DFT results

Crystal; Space group; measured; Method; Remark; Result
Ba2CuTeO6; No. 12; -; B3LYP; it relaxed far from the starting structure; "cell parameter a 10.808 Å; cell length b 5.726 Å; unit-cell edge length c 10.201 Å; interaxial angle β 105.84 °"
zincblende AlAs; -; a = 5.661 Å (300 K); rev-vdW-DF2; -; cell parameter a 5.703 Å